Q: What does RPBE on r²SCAN+rVV10 geometries give for (001)-oriented polar orthorhombic Hf0.5Zr0.5O2 (space group Pca2_1) between short-circuited (110)-oriented tungsten electrodes (8 cation planes thick, ordered alloy, bcc W strained to fit the film, abrupt single-domain model, polarization counted from cubic fluorite, with 1/2 O added and 1/2 H added for each outermost cation at its top interface, at the bottom electrode) (remark: the same calculation in r2SCAN+rVV10 missed its lab check; includes any change in the interface's bonding)?
A: The change in the electron barrier on polarization switching (pointing away from the electrode minus toward it) is -0.46 eV.

Q: What does TASK on r²SCAN+rVV10 geometries give for a shorted capacitor of polar (Pca21) Hf0.5Zr0.5O2 (001) between Ti-ended TiN(111) electrodes (8 cation planes thick, ordered alloy, rock-salt TiN strained to fit the film, abrupt single-domain model, polarization counted from cubic fluorite, with 1/2 O removed and 1/2 F added for each outermost cation at its top interface, at the bottom electrode) (remark: the same calculation in r2SCAN+rVV10 missed its lab check; includes any change in the interface's bonding)?
A: The change in the electron barrier on polarization switching (pointing away from the electrode minus toward it) is 0.62 eV.

Q: What does r²SCAN+rVV10 give for (001)-oriented polar orthorhombic Hf0.5Zr0.5O2 (space group Pca2_1) between short-circuited (110)-oriented molybdenum electrodes (8 cation planes thick, ordered alloy, bcc Mo strained to fit the film, abrupt single-domain model, polarization counted from cubic fluorite, with Zn in place of all the outermost cations and 1 O removed for each outermost cation at its top interface, at the bottom electrode) (remark: this method missed its lab check; includes any change in the interface's bonding)?
A: The change in the electron barrier on polarization switching (pointing away from the electrode minus toward it) is 0.25 eV and the effective screening length is 0.022 Å.

Task: estimate the PBEsol with a finer k-mesh on r²SCAN+rVV10 geometries result for ferroelectric orthorhombic (Pca2_1) Hf0.5Zr0.5O2(111) sandwiched between short-circuited Pt(111) electrodes (6 cation planes thick, ordered alloy, fcc Pt strained to fit the film, abrupt single-domain model, polarization counted from cubic fluorite, with 1/2 H added for each outermost cation at its top interface, at the top electrode) (remark: the same calculation in r2SCAN+rVV10 missed its lab check; an electrode reconstructed; includes any change in the interface's bonding).
Answer: change in the electron barrier on polarization switching (pointing away from the electrode minus toward it) -0.09 eV